- Br4 Fr3 K1 in Cmmm, +3% uniaxial strain along [010]: HSE06 lattice constant a 10.32 Å, lattice constant b 15.05 Å, lattice constant c 5.137 Å, density 4.279 g/cm³, mean distance to the nearest neighbour 3.604 Å, shortest distance from K to its first shell of neighbours 3.507 Å
- Cu3 Ni2 Pt1 Rh2 in Cm: PBEsol energy of formation 0.03 eV/atom
- Nb8 Pb1 in I4/mmm: r2SCAN elastic constant C33 235.2 GPa, elastic constant C44 46.27 GPa, Poisson's ratio (Hill average) 0.408, longitudinal speed of sound in a polycrystal 4.650 km/s, transverse speed of sound in a polycrystal 1.833 km/s, elastic Debye temperature 232.8 K
- Ba1 O6 Sr1 Ta1 Zr1 in P4₂/mmc: GAM (remark: doubtful: it includes the strain energy of another functional's geometry) energy of formation -2.62 eV/atom
- α-SnSe in Pnma, +3.6% shear strain between [100] and [010]: DD-RSH-CAM calculated smallest direct gap 1.228 eV, median energy of the optical transitions 3.217 eV; vs measured: unstrained SnSe (orthorhombic, Pnma): smallest direct gap 1.2 eV (300 K)
- MnFeHfSi2 in I-4m2: PET-OMat-S (machine-learned potential) bulk modulus 171 GPa
- As1 Sc3 Te5 Y3 in Cm: PBEsol energy of formation -1.34 eV/atom
- C6H10O6 in C2: GW (G0W0@HSE06) calculated smallest direct gap 8.660 eV
- Al1 Cu1 Si1 Te4 in I4̄: WC mean electron mass 0.56 m_e
- As4 Ga1 In5 Sb2 in P3m1: PBEsol bulk modulus 51 GPa
- ferberite (FeWO4) in P2/c, +0.75% biaxial strain in the (001) plane: r2SCAN reflectance at 589 nm 14.71 %, refractive index at 589 nm 2.230, extinction coefficient at 589 nm 0.161, refractive index at 193 nm 1.775, extinction coefficient at 193 nm 1.155; vs measured: unstrained FeWO4 (ferberite, P2/c): refractive index 2.4 (at 671 nm)
- C15 ScCo₂, spins ferromagnetic: r2SCAN net moment 0.65 μB/atom